Computed values

Crystal, Space group, System, Method, Remark, Volume [Å³/atom]
Ag₂Li₂TiS₄, No. 121, -2% axial strain in the [001] direction, r2SCAN, -, 20.9
Cs4Tl4Te4SeS, P-1, -0.75% biaxial strain in the (001) plane, PET-OMat-S+D3(BJ) (machine-learned potential), -, 42.1
Ti₂PtSe₆, No. 12, -, HSE06+D3(BJ), -, 20.9
CaTiPt₆, No. 123, -, PBEsol, -, 15.6
Hf₂Ag, No. 65, -, HSE06, -, 20.6
Sr₂SnH₈, No. 12, -, PBEsol, -, 14.3
B20 CrGe, No. 198, 3 GPa, r2SCAN, doubtful, 13.6
Hf₂VAl, No. 123, -, r2SCAN, -, 18.5
Si7C6Ge, R3m, at 2 GPa, GFN1-xTB (tight binding), -, 12.9
K₂Pt₄SeS₅, No. 8, -, HSE06, -, 23.8
Ba₂Mg₂Sb₃, No. 12, -0.5% axial strain in the [001] direction, r2SCAN, -, 34.5
Ta3WCN2, Imm2, -, r2SCAN, -, 11.7
SnGe2SiO8, Cmmm, -1.6% uniaxial strain along [010], PBEsol, -, 9.5
InAsS₃Se, No. 1, -, PET-OMat-S (machine-learned potential), -, 29.1
Y₂ScGaN₄, No. 25, -, PBEsol, -, 12.4
Na₂SiS₃, No. 36, -, BEEF-vdW, -, 24.4